DFT results

monoclinic BaMnO8V2 (C2/m) | r2SCAN+U | average QTAIM charge of Ba 1.70 e | average QTAIM charge of Mn 2.10 e | average QTAIM charge of V 2.28 e | average QTAIM charge of O -1.05 e
orthorhombic MnO4Se (Pmn2_1) | r2SCAN+U | average electron effective mass 0.48 m_e
triclinic Pd13S2 (P-1) | r2SCAN | minimum Pd–S interatomic distance 2.20 angstrom | shortest Pd–Pd distance 2.74 angstrom
trigonal AlHf3Mn8 (P3m1) | r2SCAN | net spin moment 0.00 Bohr magnetons per atom
tetragonal Ni4Si2Zr (P4_2/mnm) | r2SCAN | Vzz at the Zr nucleus -2.16 ×10²¹ V/m² | asymmetry parameter η of the Zr EFG tensor 0.41 | absolute value of eQV_zz/h at the zirconium nucleus 9.18 MHz | highest Zr NQR frequency 2.67 MHz | Vzz at the Ni nucleus 0.60 ×10²¹ V/m² | asymmetry parameter η of the Ni EFG tensor 0.75
orthorhombic BeHgSe2 (Pna2_1) | r2SCAN shifted to the HSE06 gap | n(0) 2.71 | ε∞ 7.36 | RI at 589 nm 3.10 | long-wavelength birefringence 0.131 | birefringence at 589 nm 0.238 | direct absorption edge (α = 1 μm⁻¹) 1.99 eV
tetragonal LiPbSb (P4/nmm) | r2SCAN+rVV10 | formation energy from the elements -0.36 eV/atom
monoclinic GeSe2Te3Y6 (C2/m) | r2SCAN+rVV10 | minimum Y–Ge interatomic distance 2.81 angstrom | minimum Y–Se interatomic distance 2.89 angstrom | minimum Y–Te interatomic distance 3.10 angstrom
orthorhombic B4Cr3 (Immm) | r2SCAN | shortest B–B distance 1.70 angstrom | minimum Cr–B interatomic distance 2.16 angstrom
monoclinic Au2CuTe4 (C2/m) | r2SCAN | resistivity × MFP, worst axis 13.7 ×10⁻¹⁶ Ω m²
Y3PdCu3 (Imm2) | r2SCAN | average atomic basin volume of yttrium from Bader analysis 17.2 Å^3 | average atomic basin volume of palladium from Bader analysis 24.6 Å^3 | average atomic basin volume of copper from Bader analysis 23.1 Å^3
Hf2NbFe (P4/mmm) | r2SCAN | volume-normalized absorption cross section of a small nanosphere in water (400–700 nm) 15 μm²/μm³ | volume-normalized absorption cross section of a small nanosphere in water (700–1350 nm) 4.0 μm²/μm³